First-principles data

1. (001) scheelite LaNbO4 surface, t_film = 11.7 Å: rev-vdW-DF2 valence band maximum below the vacuum level 7.09 eV